alpha-Ti / r²SCAN, for its lowest face / surface energy γ 2.03 J/m² / work function 3.22 eV; vs expt.: work function = 4.1 eV (approximate value, photoelectric threshold)
rhombohedral Ti2In2N (R-3m) / r²SCAN, for its lowest face / surface energy γ 0.80 J/m² / work function 3.97 eV
tetragonal KCuF4 (I4/mcm) / r²SCAN+U, for its lowest face / surface energy γ 0.23 J/m² / E_vac − E_VBM for this surface 8.78 eV
Ag6ZnIn3 (P21/m) / r²SCAN, for its lowest face / surface energy γ 0.61 J/m² / work function 4.24 eV
Gd2Zr2O7 pyrochlore / r²SCAN, for its lowest face / surface energy γ 1.06 J/m²
orthorhombic ordered ZnSn0.5Ge0.5N2 (Pmn2_1) / r²SCAN, for its lowest face / surface energy γ 1.12 J/m² / E_vac − E_VBM for this surface 5.46 eV
Sc2ZrTe4 (C2/m) / r²SCAN, for its lowest face / surface energy γ 0.22 J/m² / work function 3.98 eV
tetragonal YCu2Ge2 (I4/mmm) / r²SCAN, for its lowest face / surface energy γ 1.05 J/m² / work function 4.13 eV